Simulation summary

polar orthorhombic (Pca21) Hf0.5Zr0.5O2 with Sc on 12.5% of the cation sites and compensating vacancies on 3.12% of the O sites, clamped to the polar phase's (111) plane at -2% biaxial strain, in its own lowest orientation, one quasi-random Hf14Zr14Sc4O62 cell
functional: r2SCAN+rVV10
remark: not checked against measurements; the best-oriented polar phase is strongly distorted
shortest edge of the pseudocubic cell: 5.032 Å
middle edge of the pseudocubic cell: 5.059 Å
longest edge of the pseudocubic cell: 5.163 Å

antipolar Pbca polymorph of Hf$_{0.5}$Zr$_{0.5}$O$_{2}$ co-substituted with aluminum (3.12% of metal sites) and scandium (3.12% of metal sites) and compensated by oxygen vacancies (1.56% of oxygen sites), stress-free, one quasi-random Hf15Zr15AlScO63 cell
functional: LDA
remark: not checked against measurements
shortest edge of the pseudocubic cell: 4.960 Å
middle edge of the pseudocubic cell: 5.013 Å
longest edge of the pseudocubic cell: 5.176 Å